Formula, Space group, System, Theory, Electron work function [eV]
Zr2Si (dizirconium silicide), I4/mcm, "(110) facet, Zr-terminated, with 2 Si beneath", r²SCAN, 2.97